Calculated properties

When Ru8Si in I4/mmm (+2.4% uniaxial strain along [110], other dimensions held) is calculated with DFT-HSE06, the computed E_gap is 0.0 eV.
We ran LC-ωPBE on GdHgAsO in P4/nmm (remark: doubtful: differences from other cells or methods may come from unequal k-meshes, smearings or other settings) and found that its computed E_gap is 5.7 eV.
We ran DFT-HSE06 on Cd2ZnSSe2 in Cmc21 (-1.2% uniaxial strain along [100]) and found that its computed minimum direct band gap is 1.958 eV, its strain energy is 0.774 meV/atom and its axial stress under uniaxial loading (tensile positive) is -0.710 GPa.
We ran DFT-r2SCAN on KAcCl4 in Fd-3m (remark: doubtful) and found that its hole conductivity effective mass (directional harmonic mean) is 5.420 m_e.
When Nb2TiSiC4 in P3m1 is calculated with MACE-MPA-0 (machine-learned potential), the single-crystal elastic constant C44 is 46.54 GPa, the Poisson's ratio (Voigt–Reuss–Hill average) is 0.366, the v_L (polycrystal) is 6.586 km s⁻¹, the transverse acoustic velocity v_T in polycrystalline form is 3.029 km s⁻¹ and the θ_D from elastic constants is 432.5 K.
We ran r2SCAN+D3(BJ) on C8H4Cl2N2 in C2/c (at 2 GPa) (remark: without LO-TO splitting) and found that its ω_max(Γ) is 3211 cm-1.
We ran DFT-PBEsol on zircon-type YbAsO4 and found that its electron effective mass is 0.41 m_e.
When Pb4SnSTe4 in I4/mmm (-2.4% uniaxial strain along [001]) is calculated with DFT-HSE06, the V/N is 32 Å³ per atom.
When BeCN2 in I-42d (+1.5% equibiaxial strain in (001)) is calculated with DFT-PBEsol, the hole conductivity effective mass (directional harmonic mean) is 1.746 m_e, the strain energy is 1.250 meV/atom and the average in-plane stress (σ_xx + σ_yy)/2 (tensile > 0) is 1.632 GPa.
When AuS2Cl in C2221 is calculated with DFT (LDA) (remark: doubtful: it relaxed to a cell whose proportions differ from the given one's by over 8%), the hole conductivity effective mass (directional harmonic mean) is 0.590 m_e, the modulus of rigidity (Hill average) is 8.46 GPa, the Young's modulus (Voigt–Reuss–Hill average) is 23.41 GPa and the Poisson's ratio (Voigt–Reuss–Hill average) is 0.383.
When SrCrO2 in P4/mmm is calculated with DFT-HSE06, the computed E_gap is 2.0 eV.
We ran DFT-HSE06 on ordered AgAl0.25Ga0.75S2 in C2 and found that its V/N is 22 Å³ per atom.
We ran DFT-PBEsol on Ta2Ir5Rh in Amm2 and found that its enthalpy of formation is -0.7 eV per atom.
When Hf2ZrTaW4Si4 in Amm2 is calculated with DFT-PBEsol, the bulk modulus is 218 GPa.
We ran LAK on Ca3Ag2AsP3 in Cm and found that its density of states N(E) averaged over approximately E_F ± 0.2 eV is 0.457 states/eV per atom.
We ran LAK on Sc2VPO8 in I-4m2 (under 3 GPa pressure) and found that its hole conductivity effective mass (directional harmonic mean) is 4.974 m_e.